{"formula": "(1 2 1) VKCl6 surface", "sg": "#82", "xc": "r²SCAN+rVV10", "surface energy σ [J/m^2]": 0.19}
{"formula": "(1 1 0) Ga12Zn5O2N14 surface", "sg": "#6", "xc": "r²SCAN", "surface energy σ [J/m^2]": 1.65}
{"formula": "AlZn3Li4", "sg": "#115", "xc": "r²SCAN", "atomic volume [Å3/atom]": 14.5}
{"formula": "Al3Cu2Mn2Cr3Si8", "sg": "#123", "xc": "Meep, on r²SCAN", "extinction ratio of the wire grid at 365 nm [dB]": 50.2, "transmission of the wire grid at 365 nm [%]": 56}
{"formula": "Fe2Co3NiGaSi", "sg": "R3m", "xc": "r²SCAN", "atomic volume [Å3/atom]": 11.4}
{"formula": "strontium thiogallate", "sg": "#70", "xc": "HSE06", "theoretical minimum direct band gap [eV]": 4.01, "D_calc [g/cm^3]": 3.54, "formation energy ΔEcp relative to the most competing phases [meV per atom]": -53}
{"formula": "potassium orthostannate", "sg": "#2", "experimental value": "density 3.12 g/cm³", "xc": "r²SCAN", "D_calc [g/cm^3]": 3.13, "formation energy ΔEcp relative to the most competing phases [meV per atom]": -99, "cohesion energy [eV per atom]": 3.68}
{"formula": "neodymium diantimonide", "sg": "#64", "xc": "r²SCAN+rVV10", "remark": "4f levels left out", "theoretical E_gap [eV]": 0.00}
{"formula": "SiC3", "sg": "#137", "xc": "HSE06, on the structure from r²SCAN", "electronic contribution to the relative permittivity at the HSE06 level": 4.23}
{"formula": "ordered Ga0.75Al1.25O3", "sg": "#6", "xc": "HSE06", "E_f [eV per atom]": -2.70}
{"formula": "Al4Ga2S9", "sg": "#36", "xc": "r²SCAN", "bulk modulus [GPa]": 20}
{"formula": "(10-11) Au5Na3S4 surface", "sg": "#166", "xc": "r²SCAN", "surface energy σ [J/m^2]": 0.28}
{"formula": "Be4Cu2SiO8", "sg": "#132", "xc": "HSE06, on the structure from r²SCAN+U, of the electrons alone, at long wavelengths", "index of refraction (n)": 1.864, "refractive index anisotropy (Δn)": 0.008}
{"formula": "Ag2CuTaS4", "sg": "P-42m", "xc": "HSE06", "theoretical minimum direct band gap [eV]": 3.40, "D_calc [g/cm^3]": 4.63, "formation energy ΔEcp relative to the most competing phases [meV per atom]": -7}
{"formula": "NbV3O4(PO4)4", "sg": "I4", "xc": "r²SCAN+U, from the elastic constants", "vL (polycrystal) [km/s]": 5.45, "S-wave velocity VS of the polycrystalline aggregate [km/s]": 3.54, "Debye characteristic temperature from elastic data [K]": 477}
{"formula": "Ba3Bi4O12", "sg": "Im-3m", "case": "(211) surface", "xc": "r²SCAN+rVV10", "work function [eV]": 4.64}
{"formula": "Fe9O10", "sg": "P-1", "xc": "r²SCAN+U", "bulk modulus [GPa]": 165}
{"formula": "monoclinic CuNb2O6", "sg": "P21/c", "xc": "r²SCAN+U", "E_f [eV per atom]": -2.52}
{"formula": "BeWSiC2", "sg": "#156", "xc": "r²SCAN", "D_calc [g/cm^3]": 8.02, "formation energy ΔEcp relative to the most competing phases [meV per atom]": 406, "cohesion energy [eV per atom]": 6.19, "D(EF) [per eV per atom]": 0.08}
{"formula": "WBO3", "sg": "R-3c", "case": "temperature: 300", "xc": "r²SCAN+U", "remark": "without scattering by spins", "largest principal value of the r2SCAN+U BTE lattice thermal conductivity tensor at room temperature [W m⁻¹ K⁻¹]": 36.16, "directionally averaged isotopically pure lattice thermal conductivity κ_lat at room temperature from the Boltzmann transport equation with r²SCAN+U [W m⁻¹ K⁻¹]": 36.11, "r2SCAN+U phonon thermal conductivity in the a direction at room temperature from Boltzmann transport theory [W m⁻¹ K⁻¹]": 36.16, "b-axis κL at room temperature from the phonon BTE with r2SCAN+U [W m⁻¹ K⁻¹]": 36.16, "c-axis lattice thermal conductivity at room temperature from the Boltzmann transport equation with r2SCAN+U [W m⁻¹ K⁻¹]": 33.58}
{"formula": "CuNiCo6B4", "sg": "#6", "case": "double counting: fixed, bands: r2scan, kelvin: 600", "xc": "r²SCAN+DMFT at 600 K with a fixed double counting", "relative change in resistivity for a tenfold reduction in the assumed scattering rate [%]": 48}
{"formula": "Y3BiAl2O9", "sg": "P21/c", "xc": "r²SCAN", "D_calc [g/cm^3]": 5.34, "cohesion energy [eV per atom]": 6.40}
{"formula": "PdF2-type cobalt(II) fluoride", "case": "temperature: 300", "xc": "Boltzmann equation in r²SCAN", "remark": "without scattering by spins", "directionally averaged lattice thermal conductivity κL at room temperature from the r2SCAN phonon BTE [W m⁻¹ K⁻¹]": 5.39, "lattice thermal conductivity along the least conductive direction at room temperature (BTE, r2SCAN) [W m⁻¹ K⁻¹]": 5.39, "lattice thermal conductivity anisotropy ratio κ_max/κ_min at room temperature (BTE, r2SCAN)": 1.00}
{"formula": "Ir3ScH", "sg": "#221", "xc": "SCAN", "D_calc [g/cm^3]": 16.89, "D(EF) [per eV per atom]": 0.49}